Computed values

[SevenNet-l3i5 (machine-learned potential)] Y3VCo8 (R3m): V/N = 14.5 Å3/atom